Calculated properties

According to optB88-vdW//rev-vdW-DF2, the surface reaction CH3CHCH2_ads → CH2CHCH2_ads + H_ads on single-crystal Ir(100) (remark: not checked against measurements) has a ΔrE for separately adsorbed species of -0.48 eV.
At the HSE06 on r2SCAN geometries level, a Ga atom (bonded to 4 O; to 5 O without the defect; 2.61 Å from the defect) at interstitial H (charge -1; as a hydroxyl; nearest metals Ga at 2.4 Å, Ga at 2.5 Å, Ga at 2.6 Å, Ga at 2.6 Å and In at 2.8 Å) in non-crystalline In-Ga oxide of metal composition In:Ga = 1:2 (remark: such values missed their lab check; a learned potential made the glass; metals trap two of the electrons, and in HSE06 such forms are almost never as stable as charge +1; includes a lasting rearrangement of the glass) shows a quadrupole interaction constant C_Q of the ⁷¹Ga nucleus of -14.0 MHz.
At the HSE06 level, In-site Al near the a-Al2O3/a-In3GaZn2O8 interface (interface 1, depth 2.3 Å into a-In3GaZn2O8, 5 oxygen neighbors) (remark: one site in one model) shows a M_tot (spin) for charge state +2 of 0.00 Bohr magnetons, an Al–O bond length, the shortest bond of the Al atom, in charge state +2 of 1.705 Å and an IAO partial charge on Al (charge state +2) of 1.26 e.
At the PBEsol ΔSCF on r2SCAN+rVV10 geometries level, a Si atom (in Cl5Si2; bonded to 3 Cl and Si) of reacted Si2Cl6 (split into Cl5Si2 (on Al) and Cl (on Al)) on uncovered (111) face of aluminum (adsorbed at an areal density of 0.91/nm²) (remark: not checked against measurements; other products may be lower; a charge-transfer final state, so the main line may lie higher) shows a Si 2p3/2 binding energy shift with respect to Si bound to 3 Cl and another Si in gaseous Si2Cl6 (adsorbate-free surface's work function added) of -2.71 eV.
According to HSE06, a vacancy on the Zn sublattice (V_Zn) in sphalerite zinc selenide (total magnetic moment 0 μB for q = 0 and 1 μB for q = -1, metastable configuration at q = -1) (remark: such values missed their lab check) has a Franck–Condon energy EFC in final charge state -1, from the ground-state geometry of initial charge state 0 of 1.92 eV.
At the r2SCAN on HSE06 geometries level, the Ga-Ga pair (Ga_Si–Ga_Si) in alpha-quartz silica (space group No. 154) (charge -1, spin 1/2, about C1 symmetry, nucleus: O with 1 Si at 1.59 Å and 1 Ga at 1.78 Å, 2.84 Å from the atom with the most spin) shows a quadrupolar coupling constant χ of oxygen-17 of -4.50 MHz and a spin density integrated over the atom's Voronoi cell of 0.033 electrons.
According to r2SCAN, Ag diffusion along the coincident-site Cu(111)/TaN(0001) heterointerface (Ta-terminated, WC-type TaN) (4:3 coincidence cell, rotation angle 30°, TaN strained by -0.6% and -0.6%) (remark: this method missed its lab check; an idealized interface) has a migration energy of the substitutional silver–copper vacancy complex along [-101] of 0.71 eV and a migration energy of the substitutional silver–copper vacancy complex along [1-21] of 0.71 eV.
At the ωB97X-D3(BJ) level, the gas-phase abstraction Ru(CH3)Cp(CO)2 + O → Ru(CH2)Cp(CO)2 + OH shows a charge on Ru in the first product from Hirshfeld population analysis of 0.33 e, an interatomic distance R(O-H) of the newly created bond in the second product of 0.98 Å, a Mayer bond order between the newly bonded O and H atoms in the second product of 0.99 and a Hirshfeld partial charge q(O) in the second product of -0.17 e.
At the HSE06 level, C on O's site with added H near the interface of amorphous Al2O3 on β-Ga2O3(-201) (site 0.8 Å deep in the β-Ga2O3 layer from interface 1) (remark: one site in one model; the defect moves or rebonds away from this site; the passivant doesn't stay bonded at the defect; an unsure charge correction; not checked against measurements) shows a passivation reaction energy (negative if exothermic) exchanging atoms with H2 molecules (Fermi level at mid-gap of β-Ga2O3) of -0.78 eV.
According to HSE06 ΔSCF on r2SCAN+rVV10 geometries, a surface N atom (bonded to 2 Si, and to C of the adsorbate; 0.2 Å below the adsorbate-free surface's top heavy atom) beside intact adsorbed HCOOH on bare β-Si3N4(0001) (coverage 0.67 per nm²) (remark: its lab check passed, but had no case like this; the surface is metastable, as it has a lower form; at best metastable, as a reacted form is lower) has a N 1s BE (vs. E_vac of the adsorbate-free surface, one-point calibration to experiment) of 403.99 eV and an EB(N 1s) − EB(substrate N 1s) of 1.33 eV.
According to one-shot HSE06 on r2SCAN+rVV10 orbitals and geometries, a freestanding HfO2 membrane with (-111) faces and 5 cation layers, derived from the monoclinic P21/c polymorph (after adsorption of 1 HF per 44 Å² on each of the two surfaces) (remark: not checked against measurements; sensitive to the arrangement of H; the k-mesh can miss a band edge) has a bulk-referenced electron affinity (average of the two surfaces) of 1.87 eV.
At the BEEF-vdW on rescaled rev-vdW-DF2 geometries level, an interstitial N atom in the subsurface layers of the Al/Ir-terminated IrAl(110) slab (weakest-bound N at 5.9 atoms/nm² (3/cell), most stable subsurface site at depth ≤ 2.15 Å, others still adsorbed) (remark: the same calculation in rev-vdW-DF2 missed its lab check on pure metals; the layer reconstructs the surface, and other reconstructions may be lower; reference state: metastable, as a structure with two adatoms bonded lies lower) shows a relative energy vs. surface N of 1.16 eV.
According to scalar-relativistic CCSD(T), the isolated neutral Ta–Hg diatomic system (lowest-lying state found, unrestricted orbitals) (remark: less sure, as one determinant describes the pair poorly; unlike r2SCAN's) has a net number of unpaired spins at a separation of 2 Å of 3.
At the ωB97M-V/SMD//B3LYP-D4 level, the transition state in the aqueous cleavage of the Si-H bond of SiH2(GeH3)-H (a cluster model of SiGe) by HF with H3O⁺ (3 further explicit waters, etchant at 1 mol/L, its parts already together, direct path with no adduct; at this point: Si-F forms, Si-H breaks and 3 H transfers) shows a Wiberg index of the scissile Si–H bond to the leaving group of 0.46, an IAO net charge q(Si) of the central atom of 0.72 e, an IAO partial charge of the leaving hydrogen atom of -0.26 e and a WBI of the forming Si–F bond of 0.36.
At the r2SCAN level, Y/Mo co-substituted Pca2₁ HfO2 (Y on 12.5% of cation sites, Mo on 6.25% of cation sites) (σ = 0, Hf26Y4Mo2O64 SQS (one configuration), homogeneous P reversal through P4_2/nmc) (remark: not checked against measurements) shows an energy of the polarization-reversed state with respect to the starting state, for a fixed dopant arrangement of -0.5 meV per formula unit and a switched charge density along c divided by two (Ps) of 43.0 μC cm⁻².
At the B3LYP-D4/C-PCM level, Ge–Ge bond scission by HF2⁻ in water for the germanium model cluster Ge(GeH3)(OH)2–GeH3 (associative pathway, 3 additional explicit waters, etchant concentration 1 mol/L) (remark: this method missed its lab check; ωB97M-V's barriers for Ge and SiGe are far above those from measured etch rates) shows an increase in Gibbs energy at 25 °C across the pair of points setting the barrier in ωB97M-V of 118.9 kJ mol⁻¹.